Computed values

optPBE-vdW predicts that MgCdSeS [Pc] has an E_mix (ref. MgCdSe2 and MgCdS2, both Pc) of 23.31 meV/atom.